DFT results

amorphous Si2N2O surface with 1.7 NH2/nm², 3.4 OH/nm² and 3.4 NH/nm², etch step (*O)SiF3 + HF(g) → *OH + SiF4(g) (HF breaking the last Si-O back bond, with a neighbouring group of the surface as the proton's relay; once the site has reacted with 2 HF; the site also has a dative bond to *NH2), at the Si that starts bonded to F at 1.64, F at 1.64, F at 1.67, N at 1.74 and O at 1.77 Å, whose 1.77 Å bond breaks, 1.18 nm² cell | r2SCAN+rVV10 (remark: not checked against measurements; its edge-sharing tetrahedra may be unusually reactive; one patch of a glass that a learned potential made; one site of one small amorphous model; other bonds change too; the reference surface relaxed to a lower form; the surface is metastable, as it has a lower form) | reaction energy (from the separated reactants to the separated products): -0.24 eV | reaction energy (from the separated reactants to the adsorbed products, before desorption): -0.56 eV
the reaction HfCp2* → Hf(cyclo[CCHCHCHCH])(Cp)* + H* on Hf/N-terminated HfN(100) | rev-vdW-DF2 (remark: this method puts whole depositions too far uphill) | reaction energy (each species adsorbed separately): -0.55 eV
glassy Hf2Si2O5N2, reaction Si-N + H2 → Si-H + H-N of one molecule with one Si-N bond, at one 1.71 Å bond picked for a low transition state, with the attacked Si bonded to 2 O and 2 N, and the leaving N to 1 Si and 3 Hf at angles of 84°, 123° and 134° to the bond | PBE0-D3(BJ) on r2SCAN+rVV10 geometries (remark: the same calculation in r2SCAN+rVV10 missed its lab check on reaction energies; a learned potential made the glass; other bonds change too; the search is unsure in glasses with a metal; the attacked bond doesn't fully break) | reaction energy (from the free gas and the empty glass, negative if favourable): 0.99 eV
reaction Ni(dmap)* → Ni(CH3N(CH3)CH2C(CH3)O)* + H* on Al-terminated NiAl(100), dmap: 1-dimethylamino-2-propoxide | RPBE//rev-vdW-DF2 (remark: this method puts whole depositions too far uphill) | reaction energy (each species adsorbed separately): 0.34 eV
glassy Zn2SiO4, reaction Zn-O + HF → Zn-F + H-O of one molecule with one Zn-O bond, at one 1.95 Å bond picked as typical, with the attacked Zn bonded to 4 O, and the leaving O to 1 Si and 2 Zn at angles of 109° and 135° to the bond | r2SCAN on r2SCAN+rVV10 geometries (remark: the same calculation in r2SCAN+rVV10 missed its lab check on reaction energies; a learned potential made the glass; other bonds change too; the search is unsure in glasses with a metal; the attacked bond doesn't fully break) | reaction energy (from the free gas and the empty glass, negative if favourable): 0.45 eV
elementary step Si2H6_ad → 2 SiH3_ad on Mo(110) with an I precoverage of 6.2 × 10¹⁴ atoms/cm², 1.12 nm² cell | r2SCAN+rVV10//rev-vdW-DF2 (remark: not checked against measurements; it may split as it lands; an adsorbed state may be short-lived) | reaction energy (each species adsorbed separately): -1.51 eV
reaction MoF6* + SiCl3* → MoF5* + SiCl3F* on hexagonal MoSi2(10-11) with Si termination | RPBE//rev-vdW-DF2 (remark: this method puts whole depositions too far uphill; the surface itself rearranges) | reaction energy (each species adsorbed separately): -0.53 eV
glassy La2Si2O7, reaction La-O + CH3OH → La-OCH3 + H-O of one molecule with one La-O bond, lowest found in a search over such bonds | r2SCAN on r2SCAN+rVV10 geometries (remark: the same calculation in r2SCAN+rVV10 missed its lab check on reaction energies; a learned potential made the glass; the search is unsure in glasses with a metal; the attacked bond doesn't fully break) | reaction energy (from the free gas and the empty glass, negative if favourable): -0.66 eV
reaction Cu(cod)* → Cu* + cod* on Al/Cu-terminated η2-CuAl(001) (axes b < c < a), cod: 1,5-cyclooctadiene | optB88-vdW//rev-vdW-DF2 (remark: this method puts whole depositions too far uphill) | reaction energy (each species adsorbed separately): -0.08 eV
the reaction CH3CH2I* → C2H5* + I* on Ir(111) precovered with 11.6 F per nm², 1.03 nm² cell | rev-vdW-DF2 (remark: not checked against measurements) | reaction energy (each species adsorbed separately): -1.22 eV
surface step H2O* + F* → HF* + OH* on an Rh(111) slab carrying 11.9 preadsorbed F atoms per nm², 1.01 nm² cell | RPBE//rev-vdW-DF2 (remark: not checked against measurements; an adsorbed state may be short-lived) | reaction energy (each species adsorbed separately): -0.60 eV
loss of one H atom from adsorbed CH3C(CH2)2NH2 to the Pt(111) surface, leaving CH3C(CH)(CH2)NH2* and H* | r2SCAN+rVV10//rev-vdW-DF2 (remark: not checked against measurements) | reaction energy (each species adsorbed separately): 0.56 eV
Si3N4 (amorphous, surface NH2: 4.3 nm⁻², surface NH: 4.3 nm⁻²), etch step (*N)2(*NH)SiF + HF(g) + HF(g) → (*N)(*NH)SiF2 + *NH + HF(g) (HF breaking the Si-N back bond (to *N), with a second HF as the proton's relay), at the Si that starts bonded to F at 1.61, N at 1.70, N at 1.78 and N at 1.82 Å, whose 1.78 Å bond breaks, 1.16 nm² cell | rev-vdW-DF2//r2SCAN+rVV10 (remark: not checked against measurements; one patch of a glass that a learned potential made; one site of one small amorphous model; the surface is metastable, as it has a lower form) | reaction energy (from the separated reactants to the separated products, at the best site found): -1.90 eV
reaction AlH(N(CH3)2)* → Al(N(CH3)2)* + H* on Al-terminated D023-ZrAl3(110) | RPBE//rev-vdW-DF2 (remark: this method puts whole depositions too far uphill) | reaction energy (each species adsorbed separately): 0.27 eV
the reaction CH3CH(CH3)NCHCHNC(CH2)CH3* → CH3CH(CH3)NCH* + CH3C(CH2)NCH* on Ni/Si-terminated NiSi(010) (axes b < a < c) | r2SCAN+rVV10//rev-vdW-DF2 (remark: not checked against measurements) | reaction energy (each species adsorbed separately): -0.23 eV
glassy TiSi2O6, reaction Si-O + NH3 → Si-NH2 + H-O of one molecule with one Si-O bond, at one 1.64 Å bond picked for a low transition state, with the attacked Si bonded to 4 O, and the leaving O to 1 Si and 1 Ti at an angle of 140° to the bond | rev-vdW-DF2 on r2SCAN+rVV10 geometries (remark: the same calculation in r2SCAN+rVV10 missed its lab check on reaction energies; a learned potential made the glass; the search is unsure in glasses with a metal) | reaction energy (from the free gas and the empty glass, negative if favourable): -0.56 eV
otherwise clean AlN(11-20), reaction H2O(g) + C2H5* → OH* + C2H6(g) (exchange with a surface group; the molecule's H atom bonds to the surface group's C atom, and the rest of the molecule stays on the surface) at a surface Al atom, a neighbouring N bears H, 1.07 nm² cell | r2SCAN+rVV10 (remark: not checked against measurements) | reaction energy (from the separated reactants to the separated products): -1.65 eV
loss of one Cl atom from adsorbed TiCl3 to the Si/Ti-terminated Ti5Si3(0001) surface, leaving TiCl2* and Cl* | RPBE//rev-vdW-DF2 (remark: this method puts whole depositions too far uphill; the program warned about an electronic state) | reaction energy (each species adsorbed separately): -0.45 eV
reaction Si3H8* → SiH3SiH2* + SiH3* on Si-terminated CoSi2(111) precovered with 0.7 iPr-dad per nm², 1.49 nm² cell, iPr-dad: 1,4-diisopropyl-1,4-diazabutadiene | rev-vdW-DF2 (remark: not checked against measurements) | reaction energy (each species adsorbed separately): -1.53 eV
glassy Al2SiO5, reaction Al-O + HBr → Al-Br + H-O of one molecule with one Al-O bond, lowest found in a search over such bonds | r2SCAN on r2SCAN+rVV10 geometries (remark: the same calculation in r2SCAN+rVV10 missed its lab check on reaction energies; a learned potential made the glass; the search is unsure in glasses with a metal) | reaction energy (from the free gas and the empty glass, negative if favourable): -0.51 eV
reaction Ta(NH3)Cp2* → Ta(NH2)Cp2* + H* on N-terminated ε-TaN(10-11) | rev-vdW-DF2 (remark: this method puts whole depositions too far uphill) | reaction energy (each species adsorbed separately): -1.17 eV
HCOOH* → HCO* + OH* on the Ru(0001) surface with 1.3 (Cp) nm⁻² preadsorbed, 1.59 nm² cell | r2SCAN+rVV10//rev-vdW-DF2 (remark: not checked against measurements; an adsorbed state may be short-lived) | reaction energy (each species adsorbed separately): -0.63 eV
SiHCl3* → SiHCl2* + Cl* over RuSi(110) in the CsCl structure type, Ru/Si-terminated, carrying 2.1 TMM/nm², 0.97 nm² cell, tmm: trimethylenemethane | rev-vdW-DF2 (remark: not checked against measurements; it may split as it lands) | reaction energy (each species adsorbed separately): -1.23 eV
amorphous SrTiO3, reaction Sr-O + NH3 → Sr-NH2 + H-O of one molecule with one Sr-O bond, at one 2.61 Å bond picked for a low product, with the attacked Sr bonded to 8 O, and the leaving O to 1 Ti and 3 Sr at angles of 87°, 104° and 159° to the bond | r2SCAN on r2SCAN+rVV10 geometries (remark: the same calculation in r2SCAN+rVV10 missed its lab check on reaction energies; a learned potential made the glass; other bonds change too; the search is unsure in glasses with a metal; the attacked bond doesn't fully break) | reaction energy (from the free gas and the empty glass, negative if favourable): 0.42 eV
glassy As2Se3, reaction As-Se + H2 → As-H + H-Se of one molecule with one As-Se bond, at one 2.44 Å bond picked for a low transition state, with the attacked As bonded to 3 Se, and the leaving Se to 2 As at an angle of 84° to the bond | rev-vdW-DF2 on r2SCAN+rVV10 geometries (remark: the same calculation in r2SCAN+rVV10 missed its lab check on reaction energies; a learned potential made the glass) | reaction energy (from the free gas and the empty glass, negative if favourable): 0.38 eV
Ge(001) 2×1 surface without co-adsorbates, reaction SiH2CH3* → SiH(CH3)* + H* (decomposition of an adsorbed fragment; the group's H moves to a surface Ge atom that is bonded to its site, and its Si atom bonds to a surface Ge atom that is bonded to its site) at neighbouring atoms of two dimers in one row (Ge-SiH2CH3 and Ge-H), 2.56 nm² cell | rev-vdW-DF2//r2SCAN+rVV10 (remark: not checked against measurements; a state with two lone dangling bonds may have a lower, spin-polarized form; the reference surface relaxed to a lower form) | reaction energy: 0.47 eV
pristine monoclinic ZrO2(-111), etch step *ZrCl + *O + HCl(g) → *ZrCl-Cl + *O-H, where Cl is shared with Zr (HCl splitting its H-Cl bond; once the site has reacted with 1 HCl), 1.33 nm² cell | RPBE//r2SCAN+rVV10 (remark: not checked against measurements) | reaction energy (from the separated reactants to the product): 0.11 eV
bare zinc-blende ZnS(110), etch step SF6(g) → F and SF5, at the surface (SF6 breaking its S-F bond), 1.22 nm² cell | rev-vdW-DF2//r2SCAN+rVV10 (remark: not checked against measurements; other bonds change too) | reaction energy (from the separated reactants to the product): 0.88 eV
SiO2(101) (α-cristobalite, 4.9 single silanols/nm²), reaction O-AlMeCl* + NH3 → O-AlMe(NH2)* + HCl (co-reactant's ligand exchange; following O-H* + AlMe2Cl → O-AlMeCl* + CH4; the grafted Al is bonded to one O and one OH of the surface), 1.63 nm² cell | rev-vdW-DF2//r2SCAN+rVV10 (remark: not checked against measurements) | reaction energy (from the separated reactants to the separated products, at the best site found): 0.75 eV
CCHCHCC_ads → CHCHC_ads + C2_ads on ScSi(010) (Sc/Si-term., c < a < b) | rev-vdW-DF2 (remark: not checked against measurements) | reaction energy (each species adsorbed separately): -0.15 eV
the reaction CH3I* → CH3* + I* on Si-terminated HfSi(210) (axes b < c < a) | rev-vdW-DF2 (remark: not checked against measurements) | reaction energy (each species adsorbed separately): -0.99 eV
bare (111) facet of bixbyite-structured In2O3, ligand transfer O* + POCl3 → O-POCl2* + Cl*, which hands Cl to a top In atom (originally bonded to 5 O), 1.78 nm² cell | rev-vdW-DF2//r2SCAN+rVV10 (remark: not checked against measurements; the ligand ends on another atom) | reaction energy (from the separated reactants to the product): -2.57 eV | reaction energy (from the separated reactants to the product, at the best site found): -2.90 eV